Calculated properties

## dissociative electron ionisation of an isolated GeH3(OH) molecule into GeH3⁺, neutral OH and 2 outgoing electrons
ωB97M-V//ωB97X-D3(BJ) results
remark: not checked against measurements
0 K thermochemical limit for the reaction: 12.09 eV

## the gas-phase dissociative ionization e⁻ + dmamp → (CH3)2NCH2C(O)CH3⁺ + CH3 + 2 e⁻, parent molecule: 1-dimethylamino-2-methyl-2-propoxyl radical
ωB97M-V//ωB97X-D3(BJ) results
remark: not checked against measurements
0 K thermochemical limit for the reaction: 7.81 eV

## the gas-phase dissociative ionization e⁻ + HfF4(NCMe) → HfF4⁺ + MeCN + 2 e⁻, NCMe: acetonitrile
PBE0-D3(BJ)//ωB97X-D3(BJ) results
remark: not checked against measurements
0 K thermochemical limit for the reaction: 14.65 eV

## the gas-phase dissociative electron attachment e⁻ + SiFI → SiI + F⁻
B2GP-PLYP-D3(BJ)//ωB97X-D3(BJ) results
remark: not checked against measurements
0 K thermochemical limit for the reaction: 2.72 eV